* In3GaTe2Se2 (R3m): PET-OMat-S+D3(BJ) (machine-learned potential) lowest zone-centre optic mode frequency (negative when imaginary) 19.15 cm⁻¹
* CsO2Cl (#63), -3% equibiaxial strain in (100): DFT (PBEsol) hole effective mass mh* harmonically averaged over directions 1.951 m0, strain energy 2.606 meV per atom, mean biaxial stress (tension positive) -0.520 GPa
* EuCuTeF (#129): SevenNet-l3i5 (machine-learned potential) volume per atom 20.6 Å3/atom
* TiAg (#221), using the TiCo cell parameters: r2SCAN meta-GGA mean NN distance 2.587 Å, average nearest-neighbor distance at the 8-coordinate Ag site 2.587 Å
* Ba2CoAgN (P4/mmm): HSE06 hybrid DFT volume per atom 23.7 Å3/atom
* Ba2CaSeO6 (#225): DFT (PBEsol) volume per atom 13.6 Å3/atom
* GaAlPAs (#156), -1.5% equibiaxial strain in (0001): DFT (PBEsol) hole effective mass mh* harmonically averaged over directions 0.202 m0, strain energy 5.945 meV per atom, mean biaxial stress (tension positive) -2.888 GPa
* post-perovskite Fe2O3 (Cmcm): r2SCAN meta-GGA a-axis lattice constant 2.834 Å, lattice parameter b 9.401 Å, cell length c 7.204 Å, mass per unit volume 5.527 g/cc, mean NN distance 2.006 Å; vs experiment: Fe2O3 (hexagonal, R-3c): density 5.24 g/cm³
* Pb2ScBiO6 (#148), -0.75% strain applied along the [0001] axis: DFT (PBEsol) strain energy 0.366 meV per atom, uniaxial stress σ (positive in tension) -0.901 GPa
* ZnBiNO (#129), at 12 gigapascals: DFT-LDA calculated minimum direct energy gap 0.864 eV
* La4PdAg3 (Pmm2), -0.75% biaxial strain in the (001) plane: TASK calculated bandgap 0.00 eV
* LaAlTiO5 (C2/c), on the lattice of LaAlSiO5: DFT (PBEsol) (remark: doubtful) me* 3.49 m0